{"formula": "amorphous HfO₂ bearing 6.7 fluorine atoms per square nanometer", "case": "reaction Ru(tmm)(CO)3 → Ru(tmm)(CO)2* + CO (Ru(tmm)(CO)3 = tricarbonyl(trimethylenemethane)ruthenium) at a full inhibitor layer of butanethiol (bound by BuSH + F* → C4H9S* + HF; 4.2 per nm²), less one molecule per cell,, lateral cell area: 1.19 nm²", "xc": "ωB97M-V//r2SCAN+rVV10", "remark": "not checked against measurements; one patch of a glass that a learned potential made; the slab has a lower form", "ETS − E(separated reactants) [eV]": 0.89, "transition-state energy relative to the adsorbed state [eV]": 1.75, "change in transition-state energy due to the inhibitor (inhibited − uninhibited, most favorable site on each) [eV]": 0.14, "final-state energy with products adsorbed, relative to reactants at infinite separation [eV]": 0.63, "ΔE, separated reactants → separated products [eV]": 0.64}